Within HSE06, Ru substituting for W (4-fold site) in La2W3O12 (space group C2/c) (1 in 6) is found to have a lattice parameter a of 7.938 Å, a b-axis length of 11.93 Å, a cell length c of 11.64 Å, a mean dopant-site bond length (CN = 4) of 1.756 Å and a relative change in mean atomic volume of -0.204 %.
monoclinic Cd4GeO8Sn (space group C2/m, #12) was studied in r2SCAN, where its lattice parameter a equals 11.28 Å, its b-axis length equals 6.332 Å and its cell length c equals 6.268 Å.
hexagonal AgBaSb (space group P-6m2, #187) was studied in r2SCAN, where its lattice parameter a equals 4.848 Å and its cell length c equals 14.10 Å.
monoclinic As4Ge2HgMg (space group C2, #5) was studied in r2SCAN, where its lattice parameter a equals 8.432 Å, its b-axis length equals 11.23 Å, its cell length c equals 5.964 Å, its calculated density equals 5.568 g/cc, its average nearest-neighbor distance equals 2.489 Å and its average distance from Ge to its 4 nearest neighbors equals 2.444 Å.
Zr substituting for Ti (Zr_Ti) in alpha-PbO2-type O2Ti (1 in 16) was studied in r2SCAN, where its lattice parameter a equals 4.577 Å, its b-axis length equals 5.529 Å, its cell length c equals 4.913 Å, its mean dopant-site bond length (CN = 6) equals 2.087 Å and its relative change in mean atomic volume equals 1.374 %.
Pd substituting for Au (Pd_Au) in tetragonal AuY2Zn (space group P4/mmm, #123) (1 in 8) was studied in r2SCAN, where its lattice parameter a equals 3.588 Å, its cell length c equals 7.045 Å, its mean dopant-site bond length (CN = 8) equals 3.066 Å and its relative change in mean atomic volume equals -0.431 %.
hexagonal Ir3Mn (space group P-6m2, #187) was studied in r2SCAN, where its lattice parameter a equals 2.692 Å and its cell length c equals 8.513 Å.
Within r2SCAN, Ga substituting for Ge (Ga_Ge) in monoclinic CaGeO5Ti (space group C2/c, #15) (1 in 4) is found to have a lattice parameter a of 6.694 Å, a b-axis length of 8.913 Å, a cell length c of 7.212 Å, a mean dopant-site bond length (CN = 4) of 1.832 Å and a relative change in mean atomic volume of 1.192 %.
Within r2SCAN, Mg substituting for Al (Mg_Al) (6-fold site) in θ-Al2O3 (1 in 12) is found to have a lattice parameter a of 11.89 Å, a b-axis length of 2.933 Å, a cell length c of 5.629 Å, a mean dopant-site bond length (CN = 6) of 2.051 Å and a relative change in mean atomic volume of 1.941 %.
orthorhombic AsIn4PSb2 (space group Amm2, #38) was studied in r2SCAN, where its lattice parameter a equals 4.441 Å, its b-axis length equals 8.880 Å and its cell length c equals 12.59 Å.
Cu substituting for Ag (Cu_Ag) in tetragonal AgAl6Sr (space group P4/mmm, #123) (1 in 4) was studied in r2SCAN, where its lattice parameter a equals 4.400 Å, its cell length c equals 8.433 Å, its mean dopant-site bond length (CN = 8) equals 2.532 Å and its relative change in mean atomic volume equals -1.387 %.
Within r2SCAN, TiAg3 (space group Fm-3m) is found to have a lattice parameter a of 6.474 Å, a calculated density of 9.095 g/cc, an average nearest-neighbor distance of 2.803 Å and an average distance from Ag to its 8 nearest neighbors of 2.803 Å.
Within HSE06, Na2S2O7 (space group P-1) is found to have a lattice parameter a of 6.809 Å, a b-axis length of 6.928 Å and a cell length c of 6.958 Å.
Within r2SCAN, cubic Co (space group Fm-3m, #225) is found to have a lattice parameter a of 3.512 Å. In experiments on it, a = 3.552 Å (α, fcc, phase stable above 400 C).
CaLaPd5P2 (space group P4/mmm) was studied in r2SCAN, where its lattice parameter a equals 4.227 Å and its cell length c equals 8.729 Å.
Within r2SCAN, BaCu2Sb2 (space group P4/nmm) is found to have a lattice parameter a of 4.687 Å and a cell length c of 10.74 Å.